Computed values

LiSbO₂ [P4mm, No. 99], nanosheet, number of layers: 2
functional: rVV10
average electron effective mass: 0.36 mₑ

ordered In₀.₄Ga₀.₂Al₀.₄N [Imm2, No. 44]
functional: LDA
average electron effective mass: 0.17 mₑ

CaNi₂O₄ [I4₁/a, No. 88]
functional: r²SCAN
remark: doubtful
average electron effective mass: 3.43 mₑ

1T-HfS2 [P-3m1], sheet, 3 layers
functional: r2SCAN+D3(BJ)
average electron effective mass: 0.47 mₑ

BaPbSr₂Sn₄O₁₂ [P4/mmm, No. 123]
functional: LDA
average electron effective mass: 0.18 mₑ

CsRb3H4 [Pm-3m]
functional: PBEsol
average electron effective mass: 0.47 mₑ

3R-MoS2 [R3m]
functional: LDA (VWN)
average electron effective mass: 0.60 mₑ
expt.: MoS2 (P63/mmc): electron mass = 0.85 m_e (approximate, electron-doped surface layer, density of order 1e13 cm-2, ARPES)

ScInSiGeO₇ [P1, No. 1]
functional: PBE
average electron effective mass: 0.43 mₑ

Nb2SbO7F [Amm2]
functional: LDA
average electron effective mass: 0.52 mₑ

ordered Sb₂Se₁.₅Te₁.₅ [Pm, No. 6], nanosheet, number of layers: 2
functional: r2SCAN+D4
average electron effective mass: 0.14 mₑ

InGaSe2 [Cm], sheet, 3 layers
functional: PBE+D3(BJ)
average electron effective mass: 0.14 mₑ

ordered Mg₀.₅Zn₀.₅Se [R3m, No. 160]
functional: LDA
average electron effective mass: 0.11 mₑ

In3Al3Sb2PAs3 [P31m]
functional: PBE
average electron effective mass: 0.06 mₑ

orthorhombic GeSe, nanosheet, 1-layer
functional: PBE
remark: doubtful
average electron effective mass: 0.20 mₑ

ordered InSe₀.₅S₀.₅ [Pmn2₁, No. 31]
functional: r²SCAN
average electron effective mass: 0.35 mₑ

Sb₂Te₃ [R-3m, No. 166], nanosheet, 1-layer
functional: r2SCAN+D3(BJ)
average electron effective mass: 0.11 mₑ

KAgSiO₃ [C2/c, No. 15]
functional: r²SCAN
average electron effective mass: 0.43 mₑ

CdZnW2O8 [P2]
functional: PBE
average electron effective mass: 1.94 mₑ

Cd4S3Te [Pmm2]
functional: PBEsol
average electron effective mass: 0.08 mₑ

Na2Zn3Te4 [P-43m]
functional: PBEsol
average electron effective mass: 0.09 mₑ

ordered ZnGeAs₁.₅P₀.₅ [C2, No. 5]
functional: PBE
remark: doubtful: the gap is so narrow that the bands may be inverted
average electron effective mass: 0.02 mₑ

Sc₂PdPtSb₂ [P-4m2, No. 115]
functional: r²SCAN
average electron effective mass: 0.83 mₑ

ordered Ba₀.₇₅Sr₀.₂₅Cl₂ [Pm-3m, No. 221]
functional: PBEsol
average electron effective mass: 0.61 mₑ

In₅AlTe₆, nanosheet
functional: r²SCAN
average electron effective mass: 0.39 mₑ

ordered InBr₀.₂₅Cl₀.₂₅I₀.₅ [Cm, No. 8]
functional: PBE
average electron effective mass: 0.19 mₑ

MgIn₂TiN₄ [P-6m2, No. 187]
functional: PBEsol
average electron effective mass: 0.79 mₑ

RbH₂ZnOI₃ [Cc, No. 9]
functional: LDA
average electron effective mass: 0.29 mₑ

YAl₂InN₄ [Pmmm, No. 47]
functional: PBEsol
remark: doubtful
average electron effective mass: 0.16 mₑ

ordered SnS₀.₅Se₁.₅ [P2₁/m, No. 11], nanosheet, 1-layer
functional: rev-vdW-DF2
remark: doubtful
average electron effective mass: 0.33 mₑ

YNbO₄ [P2/c, No. 13]
functional: PBEsol
average electron effective mass: 1.84 mₑ

BN [P-6m2, No. 187], nanosheet, number of layers: 2
functional: rev-vdW-DF2
remark: doubtful
average electron effective mass: 0.51 mₑ

LaScO3 [P21/m]
functional: r²SCAN
average electron effective mass: 0.80 mₑ